Calculated properties

gaseous SnCl3(SMe) (name: trichloro(methanethiolato)tin) was studied in binary-encounter-Bethe (BEB) theory on G0W0 levels//ωB97X-D3(BJ) (remark: not checked against measurements), where its total cross section for ionization by electron impact at 100 eV equals 19.2 Å², its total cross section for ionization by electron impact at 200 eV equals 14.6 Å², its total cross section for ionization by electron impact at 500 eV equals 8.25 Å² and its total cross section for ionization by electron impact at 1000 eV equals 4.92 Å².
Within r²SCAN on r²SCAN+rVV10 geometries, the reaction Si-O + CH3OH → Si-OCH3 + H-O of one molecule with one Si-O bond in amorphous SiO2 with one OH group to six Si (modelled as Si36O75H6) (lowest found in a search over such bonds) (remark: the same calculation in r2SCAN+rVV10 missed its lab check on reaction energies; the glass is a bond-switching model) is found to have a ΔE_r with respect to the isolated gas molecule and the empty glass host (exothermic if < 0) of -0.35 eV.
Within HSE06 on r²SCAN+rVV10 geometries, AP-InS/ZrSe₂ with GaSe-type InS above ZrSe₂, AbC AccA stacking (registry given bottom first, anions in caps, strained to a shared lattice constant a) (remark: not checked against measurements) is found to have a calculated bandgap of 1.3 eV.
Within PBEsol on HSE06 geometries, a nearest-neighbor Cuᵢ–S_O pair in α-quartz silica (P3₂21) (charge 0, spin 1/2, about C1 symmetry, nucleus: Cu with 2 O at 2.15 to 2.22 Å, 1 S at 2.22 Å and 1 Si at 2.26 Å, part of the defect and with the most spin) (remark: transition-metal guests' couplings missed their lab check; this charge is never the stable one; the orbital term is left out, and may be large) is found to have an axial hyperfine parameter b of copper-63 (A∥ = a_iso + 2b) of 62.4 MHz.
O_i defect in amorphous In-Zn oxide, cation ratio In:Zn = 2:1 (electron chemical potential at the CBM, ½O₂ as the reservoir) was studied in HISS (remark: a learned potential made the glass; not checked against measurements, and a related check on crystals missed), where its formation energy spread (1σ) over sites at charge -2 equals 0.32 eV.
A nearest-neighbor Hᵢ–Sn_In pair in cubic indium phosphide (F4̄3m) (lowest-energy configuration for each charge state) was studied in DD-r²SCAN (remark: the pair may not be bound), where its charge-state +2 relaxation volume, Fermi level pinned to the valence band edge equals 16.7 Å3, its charge-state +2 relaxation volume, Fermi level pinned to the conduction band edge equals 44.8 Å3, its lower bound over defect orientations of the formation energy change per unit tensile biaxial strain in the (001) plane, charge +2, Fermi level at VBM equals -81 meV/%, its maximum dE_f/dε over defect orientations for biaxial tensile strain in the (001) plane, q = +2, E_F at the VBM equals -61 meV/%, its rate of change of the formation energy with uniaxial-stress tensile strain along [110], q = +2, Fermi energy at the valence band edge, lowest value over orientations equals -56 meV/% and its upper limit over orientations of the formation energy vs. tensile strain slope, uniaxial stress along [110], charge +2, Fermi energy at the valence band edge equals -23 meV/%.
Within r²SCAN, orthorhombic Ag-Sn compound Ag₃Sn (Pmmn) (D0a with b < c < a, relaxed shear, slip plane (001), shear direction [010]) is found to have a strain energy at 13.1% shear strain of 24.7 meV/atom and a strain energy at 14% shear strain of 27.1 meV/atom.
gaseous GeCl2(NEtMe) (name: dichloro(ethylmethylamido)germanium) was studied in G0W0@ωB97X-D3(BJ)//ωB97X-D3(BJ) (remark: not checked against measurements), where its binding energy of occupied level 1, counted from the highest, with levels of like energy grouped equals 8.4 eV, its binding energy of occupied level 2, counted from the highest, with levels of like energy grouped equals 9.2 eV, its binding energy of occupied level 3, counted from the highest, with levels of like energy grouped equals 10.1 eV, its binding energy of occupied level 4, counted from the highest, with levels of like energy grouped equals 11.4 eV, its binding energy of occupied level 5, counted from the highest, with levels of like energy grouped equals 11.7 eV and its binding energy of occupied level 6, counted from the highest, with levels of like energy grouped equals 11.8 eV.
Within LAK on r²SCAN geometries, a hydroxyl's H at interstitial H (charge -1; with two electrons trapped on metals) in amorphous In-Ga-Zn-O (In:Ga:Zn = 2:1:2) (remark: such values missed their lab check, which had only other elements; a learned potential made the glass; most sites may ionize in a larger cell; some sites aren't minima in HSE06; most sites include a lasting rearrangement of the glass; most sites are probably less stable than at charge +1) is found to have an arithmetic mean of the ²H C_Q magnitudes at 30 sites of 0.232 MHz, a magnitude of the ²H NQCC C_Q, lowest of 30 sites of 0.137 MHz, a highest absolute value of C_Q(²H) across 30 sites of 0.311 MHz, a ²H NQCC (C_Q) magnitude scatter (1σ, N = 30 sites) of 0.050 MHz, a mean absolute value of C_Q(H-2) over the 3 sites where its O neighbour is bonded to 2 In of 0.261 MHz and a site-averaged ²H NMR quadrupolar coupling magnitude C_Q (3 sites whose oxygen is bonded to 2 indium and 1 gallium neighbours) of 0.196 MHz.
Within HSE06 ΔSCF on r²SCAN+rVV10 geometries, a C atom (in C9H17N2Zr; bonded to 3 H and N; one of 4 alike) of the adsorbed product of the step O-H* + ZrCp(NMe2)3 → O-Zr(C5H5)(NMe2)2* + HNMe2 on hydroxylated (0001) surface of α-Al₂O₃ with OH coverages of 5.1 nm⁻² (terminal) and 5.1 nm⁻² (bridging) (areal coverage of 0.73 per square nanometer) (remark: its lab check passed, but had no case like this; the product may have lower forms) is found to have a binding energy E_b of the carbon 1s level with respect to the vacuum level of the surface without adsorbates (calibrated to one measured line) of 291.70 eV.
Within RPBE, an Ir adatom on Al(111) (incl. any reaction with the surface) (remark: the same calculation in r2SCAN+rVV10 missed its lab check; it reacts with the surface, and a lower structure may well be missing) is found to have an adatom adsorption energy vs. free atom, sign chosen so that positive means bound of 7.74 eV.
A nearest-neighbor Fᵢ–In_Ga pair in wurtzite gallium nitride (charge -1, Cs symmetry, atom: the defect's F, with 3 Ga, 6 N and 1 In as neighbours) was studied in r²SCAN (remark: further local modes may be missing), where its maximum eigenvalue of the atom's 3×3 on-site Hessian block (all other atoms frozen) equals 16.1 eV/Å², its self-force constant along the middle principal axis with the rest of the lattice frozen equals 14.9 eV/Å² and its smallest eigenvalue of the on-site force-constant matrix with all other atoms held fixed equals 11.3 eV/Å².